{"compound": "Mo vacancy in a stack of amorphous Al2O3 between Mo(110) electrodes with 6.2 more O per nm²", "system": "interface 1, electrode-side interfacial plane, coordination 6 Mo + 3 O, 8.9×10^13 cm^-2", "method": "HSE06", "remark": "one site in one model; only its sign was checked against measurements", "electron injection barrier shift (positive = EWF increase) [eV]": 0.23}
{"compound": "Mg on Si's site in a stack of amorphous SiO2 between Mo(110) electrodes with 1.8 more O per nm²", "system": "3.2 Å from the electrode's outer plane at interface 1, in the amorphous SiO2, at a site bonded to 4 O, 8.9×10¹³ per cm²", "method": "r2SCAN", "remark": "one site in one model; includes another atom's leaving its site; includes a wider rearrangement of the stack; only its sign was checked against measurements", "electron injection barrier shift (positive = EWF increase) [eV]": -0.10}
{"compound": "F_O in the TiN(001)/a-Ta2O5/TiN(001) stack", "system": "at interface 1, 2.0 Å away from the last atomic plane of the electrode, bonded to 2×Ta and 1×Ti, 8.6×10¹³ cm⁻²", "method": "r2SCAN", "remark": "one site in one model; includes another atom's leaving its site; includes a wider rearrangement of the stack; another form of the defect shifts it differently; the oxide holds a little charge at the Fermi level; only its sign was checked against measurements", "electron injection barrier shift (positive = EWF increase) [eV]": 0.20}
{"compound": "interstitial O in a stack of amorphous HfO2 sandwiched between TaN(001) electrodes", "system": "3.3 Å deep in the electrode from interface 1, areal density 8.0×10¹³ cm⁻²", "method": "HSE06", "remark": "one site in one model; includes a wider rearrangement of the stack; only its sign was checked against measurements", "electron injection barrier shift (positive = EWF increase) [eV]": 0.06}
{"compound": "Al_Hf in the TiN(001)/m-HfO2(010)/TiN(001) stack", "system": "in m-HfO2, 3.3 Å from the outermost atomic plane of the electrode at interface 1, coordinated by 7 O, 9.4×10¹³ cm⁻²", "method": "r2SCAN", "remark": "one site in one model; only its sign was checked against measurements", "electron injection barrier shift (positive = EWF increase) [eV]": 0.07}
{"compound": "B_i in the Ru(0001)-electrode/amorphous SiO2/Ru(0001)-electrode stack with 1.1 nm⁻² of excess O", "system": "1.4 angstrom from the electrode's outer atomic plane at interface no. 1, 10.5×10¹³ per square centimetre", "method": "HSE06", "remark": "one site in one model; run without spin; only its sign was checked against measurements", "electron injection barrier shift (positive = EWF increase) [eV]": -0.33}
{"compound": "interstitial oxygen atom in a metal–insulator–metal structure of orthorhombic Hf0.5Zr0.5O2 and W(001) electrodes", "system": "2.9 Å deep in the electrode from interface 1, areal density 7.5×10¹³ cm⁻²", "method": "r2SCAN", "remark": "one site in one model; the oxide holds a little charge at the Fermi level; only its sign was checked against measurements", "electron injection barrier shift (positive = EWF increase) [eV]": -0.01}
{"compound": "C on O's site in a stack of amorphous SiO2 between TiN(001) electrodes with 1.7 more O per nm²", "system": "2.7 Å from the electrode's outer plane at interface 1, at a site bonded to 2 Si + 1 Ti, 8.6×10¹³ per cm²", "method": "HSE06", "remark": "one site in one model; the defect moves or rebonds away from this site; includes another atom's leaving its site; another form of the defect shifts it differently; only its sign was checked against measurements", "electron injection barrier shift (positive = EWF increase) [eV]": 0.57}
{"compound": "extra C atom at an interstitial site in a stack of monoclinic HfO2(001) between Ti3AlC(001) electrodes", "system": "site: outer electrode plane at interface 1, sheet concentration: 7.5×10¹³/cm²", "method": "LAK", "remark": "one site in one model; only its sign was checked against measurements", "electron injection barrier shift (positive = EWF increase) [eV]": 0.03}
{"compound": "interstitial oxygen in a stack of amorphous HfO2 sandwiched between Ru(0001) electrodes", "system": "1.5 angstrom from the electrode's outer atomic plane at interface no. 2, 10.5×10¹³ per square centimetre", "method": "PBEsol", "remark": "one site in one model; only its sign was checked against measurements", "electron injection barrier shift (positive = EWF increase) [eV]": 0.05}
{"compound": "interstitial O in a stack of amorphous ZrO2 between TiN(001) electrodes with 5.2 more O per nm²", "system": "1.7 Å from the electrode's outer plane at interface 2, 8.6×10¹³ per cm²", "method": "r2SCAN", "remark": "one site in one model; includes a wider rearrangement of the stack; only its sign was checked against measurements", "electron injection barrier shift (positive = EWF increase) [eV]": 0.19}
{"compound": "interstitial O in a stack of orthorhombic Hf0.5Zr0.5O2 between TiN(111) electrodes", "system": "1.4 angstrom from the electrode's outer atomic plane at interface no. 1, 6.3×10¹³ per square centimetre", "method": "r2SCAN", "remark": "one site in one model; the oxide holds a little charge at the Fermi level; only its sign was checked against measurements", "electron injection barrier shift (positive = EWF increase) [eV]": -0.02}
{"compound": "interstitial O in a stack of amorphous Al2O3 between TaN(001) electrodes", "system": "1.8 Å from the electrode's outer plane at interface 2, 8.0×10¹³ per cm²", "method": "r2SCAN", "remark": "one site in one model; another form of the defect shifts it differently; only its sign was checked against measurements", "electron injection barrier shift (positive = EWF increase) [eV]": 0.05}
{"compound": "Al-for-Hf substitution in the amorphous HfO2 layer of an Pt(111)-electrode stack", "system": "amorphous HfO2 region, 3.1 Å away from the last atomic plane of the electrode at interface 1, bonded to 6×O, 9.9×10¹³ cm⁻²", "method": "LAK", "remark": "one site in one model; run without spin; only its sign was checked against measurements", "electron injection barrier shift (positive = EWF increase) [eV]": 0.17}
{"compound": "N on O's site in a stack of amorphous HfO2 between W(110) electrodes", "system": "1.1 Å from the electrode's outer plane at interface 1, at a site bonded to 1 Hf + 3 W, 8.8×10¹³ per cm²", "method": "HSE06", "remark": "one site in one model; only its sign was checked against measurements", "electron injection barrier shift (positive = EWF increase) [eV]": 0.09}
{"compound": "H_i in the W(110)-electrode/amorphous Al2O3/W(110)-electrode stack with 6.2 nm⁻² of excess O", "system": "3.8 Å deep in the electrode from interface 1, areal density 8.8×10¹³ cm⁻²", "method": "HSE06", "remark": "one site in one model; only its sign was checked against measurements", "electron injection barrier shift (positive = EWF increase) [eV]": 0.02}
{"compound": "F on O's site in a stack of amorphous HfO2 and amorphous SiO2 between TiN(001) electrodes with 1.7 more O per nm²", "system": "at interface 2 (electrode/amorphous SiO2), 2.1 Å from the electrode's outer plane, bonded to 1 Si and 1 Ti, 8.6×10¹³ per cm²", "method": "LAK", "remark": "one site in one model; only its sign was checked against measurements", "electron injection barrier shift (positive = EWF increase) [eV]": -0.26}